Calculated properties

Crystal	Symmetry	Case	Theory	Result
NaNi4Zn8	I4/mmm	-	r2SCAN+rVV10	DFT (r2SCAN+rVV10) work of adhesion to the magnesium (0001) surface 2.19 J m⁻²
CaMg5Bi4	P-3m1, No. 164	-	r2SCAN+rVV10	DFT (r2SCAN+rVV10) work of adhesion to the magnesium (0001) surface 0.58 J m⁻²; interfacial energy γ with the magnesium (0001) surface calculated using r2SCAN+rVV10 0.56 J m⁻²; wetting ratio W_ad/2γ with Mg(0001) (r²SCAN+rVV10) 0.412
LiNi4Zn8	I4/mmm, No. 139	partner: Mg(0001), face: (1 1 0)	r2SCAN+rVV10	DFT (r2SCAN+rVV10) work of adhesion to the magnesium (0001) surface 2.26 J m⁻²; wetting ratio W_ad/2γ with Mg(0001) (r²SCAN+rVV10) 1.595
Zr2B	R-3m	-	r2SCAN+rVV10	DFT (r2SCAN+rVV10) work of adhesion to the magnesium (0001) surface 2.72 J m⁻²; wetting ratio W_ad/2γ with Mg(0001) (r²SCAN+rVV10) 1.922
La3Ni4P4	Immm, No. 71	-	r2SCAN+rVV10	DFT (r2SCAN+rVV10) work of adhesion to the magnesium (0001) surface 1.72 J m⁻²
SiB3	Imma	partner: Mg(0001), face: (0 1 0)	r2SCAN+rVV10	DFT (r2SCAN+rVV10) work of adhesion to the magnesium (0001) surface 1.45 J m⁻²; wetting ratio W_ad/2γ with Mg(0001) (r²SCAN+rVV10) 1.02; interfacial energy γ with the magnesium (0001) surface calculated using r2SCAN+rVV10 1.51 J m⁻²